Calculated properties

Task: estimate the ωB97X-D3(BJ) result for gaseous Fe(CO)2(NO)⁺ (triplet, cation of: dicarbonyl(nitrosyl)iron).
Answer: Hirshfeld charge of the iron atom 0.43 e, q_Hirshfeld per CO ligand 0.24 e, Hirshfeld charge on the nitrosyl ligand 0.10 e, Hirshfeld spin population on the Fe atom 2.91, Hirshfeld spin population on each CO ligand 0.03 and Hirshfeld spin population on the nitrosyl ligand -0.98

Q: What does r²SCAN-D4//PBE0-D3(BJ) give for the gas-phase reaction YF3 + NH3 → YF2(NH2) + HF (remark: not checked against measurements)?
A: The reaction enthalpy at 298 K is 129.9 kJ mol⁻¹.

Task: estimate the r²SCAN result for the intrinsic superlattice stacking fault (S-ISF) on (111) in Ir3 Ta1 (Pm-3m) (with a shift of 1/3[-1-12]) (remark: this method missed its lab check).
Answer: fault energy per unit area 26.6 mJ/m²

Task: estimate the r²SCAN+rVV10 result for a slab model of the monoclinic HfO2 (-111) surface (P21/c, free-standing, 5 cation layers) (with 3 H2O taken up on each face per 44 Å² cell) (remark: not checked against measurements; sensitive to the arrangement of H; the k-mesh can miss a band edge).
Answer: ionisation potential averaged over the two faces 6.10 eV, electron affinity averaged over both surfaces 1.44 eV and calculated energy band gap (counting any surface states) 4.7 eV